DFT results

Formula & Symmetry & System & Method & Result \\
\hline
cubic PdIn$_{2}$ intermetallic & Fm$\bar{3}$m & - & r2SCAN+rVV10 & density 8.64 g/cm³; energy above competing phases 19 meV/atom; cohesive energy 3.70 eV/atom; states at Fermi level 0.36 per eV per atom \\
hexagonal Zr$_{5}$Ir$_{3}$ intermetallic & P6$_{1}$22 & - & r²SCAN & bulk modulus 160 GPa \\
orthorhombic Nd$_{3}$Ir intermetallic & Pnma & (011) facet & r²SCAN & surface energy 0.93 J/m2 \\
triclinic (C$_{5}$H$_{9}$N$_{4}$)(CH$_{3}$O$_{3}$S)·H$_{2}$O & P$\bar{1}$ & - & r2SCAN+rVV10 & hole self-trapping energy 0.405 eV; depth of the self-trapped hole's level 0.97 eV \\
tetragonal GdZnSn$_{2}$ intermetallic & P4/nmm & - & r²SCAN & volume 23.6 Å³/atom \\
hexagonal GdCuIn intermetallic & P$\bar{6}$2m & - & r²SCAN & bulk modulus 80 GPa \\
monoclinic Zn$_{3}$Ta$_{2}$O$_{8}$ (zinc tantalum oxide) & C2/c & - & r²SCAN & binding energy of a hydrogen-like donor 86.3 meV; orbital radius of a hydrogen-like donor 6.1 Å; static permittivity that screens a point charge 13.7 \\
Cu2CdSiSe4 & Pmn21 & - & GGA-PBEsol & volume 21.9 Å³/atom \\